Computed values

Within HISS+SOC, Ba2SrGa2 [P-3m1] is found to have a mean density of states in a window of roughly ±0.2 eV centred on EF of 0.448 states/eV per atom.
Within DFT (PBEsol), stannite Cu2ZnGeS4 [I-42m] is found to have a lowest zone-center optical phonon frequency (negative if imaginary) of 80.22 cm^-1, a Tr(κL)/3 at 300 K of 11.87 W/(m·K), a κph(300 K) perpendicular to the c axis of 12.21 W/(m·K), a lattice contribution to the c-axis thermal conductivity at 300 K of 11.19 W/(m·K) and a mean κ_lat of the monoisotopic crystal at T = 300 K of 12.08 W/(m·K).
Within DFT (PBEsol), Sc4PSe3 [Pm-3m, No. 221] (-2% (111) biaxial strain) is found to have an average volume per atom of 18.8 Å^3/atom.
Cd6SeTe5 [R3, No. 146] was studied in DFT (PBEsol), where its orientationally averaged effective hole mass (harmonic average) equals 0.164 mₑ, its GH equals 13.84 GPa, its VRH-averaged elastic modulus E equals 37.44 GPa, its elastic modulus C11 equals 61.84 GPa and its elastic modulus C12 equals 35.28 GPa.
Within DFT (PBEsol), Ga2ZnRu [P4/mmm, No. 123] is found to have an elastic modulus C44 of 73.68 GPa, a Drude plasma energy ħω_p averaged over directions of 5.663 eV, a basal-plane Drude plasma energy ħω_p of 5.552 eV, a free-carrier plasma energy in the c direction of 5.879 eV, a direction-averaged resistivity scaling figure of merit (ρ0λ) of 9.622 10⁻¹⁶ Ω m² and a ρλ perpendicular to the c-axis of 9.698 10⁻¹⁶ Ω m².
Within r2SCAN meta-GGA, Mo4Ta [P-1, No. 2] is found to have an average volume per atom of 16.0 Å^3/atom.
Al2AgAu [P4/mmm, No. 123] was studied in DFT (PBEsol), where its lowest zone-center optical phonon frequency (negative if imaginary) equals 55.04 cm^-1.
ZnAg2 [I4/mmm, No. 139] (-1.2% (100) biaxial strain) was studied in r2SCAN meta-GGA, where its lowest zone-center optical phonon frequency (negative if imaginary) equals 88.96 cm^-1.
Ga3In2As2Sb3 [R3m, No. 160] (+0.5% (10-10) biaxial strain) was studied in r2SCAN meta-GGA, where its out-of-plane strain normal to (10-10) equals -0.407 %.
Within optB88-vdW, 3R-TaS2 (uniaxially strained by -1% along [0001]) is found to have a calculated bandgap energy of 0.00 eV.
Within DFT (PBEsol), ZnIrTa [Imm2, No. 44] is found to have an average volume per atom of 14.9 Å^3/atom.
Bi3Mg4K2Cs2Sb [I4mm, No. 107] was studied in evGW0@PBEsol, where its calculated bandgap energy equals 1.03 eV.
Pt3Al [Pm-3m] (-2.25% uniaxial strain along [111]) was studied in MACE-MPA-0 (machine-learned potential), where its average volume per atom equals 15.0 Å^3/atom.
Within DFT (PBEsol), AgAuPdSr [I-4m2, No. 119] is found to have an elastic modulus C13 of 72.12 GPa, an elastic modulus C33 of 123.6 GPa, an elastic modulus C44 of 28.00 GPa, a Drude plasma energy ħω_p averaged over directions of 5.009 eV, a basal-plane Drude plasma energy ħω_p of 5.046 eV and a free-carrier plasma energy in the c direction of 4.934 eV.
Within r2SCANh, Al3B2As5 [R3m] (+2.4% biaxial strain in the (10-10) plane) is found to have a calculated minimum direct energy gap of 1.158 eV, an E_strain of 13.91 meV atom⁻¹ and an average in-plane stress (σxx + σyy)/2 (tensile > 0) of 4.708 GPa.
Within r2SCAN+rVV10, Ti2MoHfS8 [P3m1, No. 156] is found to have an average volume per atom of 19.6 Å^3/atom.